Computed values

ordered Sn0.5Ge0.5Sb2Se2Te2 [Cm] by DFT (LDA) (remark: doubtful: it includes the strain energy of another functional's geometry) => formation enthalpy -0.1 eV atom⁻¹
ordered RuGe0.5Si0.5 [P4/mmm] by DFT-r2SCAN => mean density of states in a window of roughly ±0.2 eV centred on EF 0.149 states/eV per atom
PbSiCS [R3m], freestanding sheet, 2 layers by PET-MAD-S 1.6+D3(BJ) (machine-learned potential) => energy of cleavage 0.3 J/m²
Co2FeAl [Fm-3m], Cr substituting for Fe, 1 in 8 by PET-OMat-S (machine-learned potential) => substitution energy E_sub 0.6 eV
gallium antimonide [Pa-3] by DFT (LDA) => mean density of states in a window of roughly ±0.4 eV centred on EF 0.202 states/eV per atom
ordered Sn0.5Ge0.5Se(11-20) surface [R3m], 8.2 Å film by DFT-r2SCAN => EA 4.0 eV
PdPtTe4O10 [P-1], freestanding sheet, 2 layers by DFT-HSE06 => valence band maximum below the vacuum level 5.4 eV
Ru2Ir5Co5 [P3m1], Pt-on-Ru substitution (next to 6 Co and 6 Ru), 16.7% Pt by DFT-PBEsol => lattice constant a 2.659 angstrom, cell length c 24.84 angstrom, ⟨dNN⟩ (dopant site, 12-fold coordination) 2.615 angstrom, ΔV_atom/V_atom 0.650 %
Hf5WMo2N8 [Pm] by DFT-r2SCAN => formation enthalpy -1.3 eV atom⁻¹
θ-Al2Cu(1 0 1) surface [I4/mcm], 5.6 Å film by PET-OMat-S (machine-learned potential) => surface energy 1.1 J/m²
NiFe, slab model of the (110) surface, about 9 Å thick ({100} on the underlying cubic axes) by optB86b-vdW => mean density of states in a window of roughly ±0.2 eV centred on EF 0.969 states/eV per atom, near-EF spin polarization -60.07 %, largest single-site spin moment (m_max) 2.948 Bohr magnetons
3C-silver by revPBE+D3(BJ) (remark: doubtful) => mean density of states in a window of roughly ±0.2 eV centred on EF 0.256 states/eV per atom
Nb4CoSi(1 0 1) surface [P4/mcc], 5.8 Å film by DFT-PBEsol => ⟨dNN⟩ 2.499 angstrom, geometric slab thickness excluding atomic radii 4.234 angstrom, minimum atomic pair distance r_min 2.372 angstrom
BaMoAsPO8 [Cm] by MS2 (remark: doubtful: it includes the strain energy of another functional's geometry) => formation enthalpy -2.2 eV atom⁻¹
AlCu [R-3m], (11-20) surface, 5.6 Å film by DFT-PBE => mean density of states in a window of roughly ±0.2 eV centred on EF 0.405 states/eV per atom
ScZnInO4 [R3m], neutral In-site vacancy, 28-atom cell, from the pure elements by DFT-PBEsol => defect formation enthalpy ΔHf 8.8 eV